{"formula": "pristine wurtzite ZnO(10-10)", "case": "surface Zn atom (bonded to 3 O, and to Cl of the adsorbate; 0.1 Å below the adsorbate-free surface's top heavy atom) beside the adsorbed product of the step TiCl3* → TiCl2* + Cl* (earlier: TiCl4 dissociates at its bond to Cl), coverage 0.75 × 10¹⁴ cm⁻²", "xc": "HSE06 ΔSCF on r2SCAN+rVV10 geometries", "remark": "its lab check passed, but had no case like this; its calibration, in a metal, may not carry over; the product may have lower forms", "core-level Zn 2p3/2 binding energy (from the vacuum level of the adsorbate-free surface, calibrated to one measured line) [eV]": 1027.19}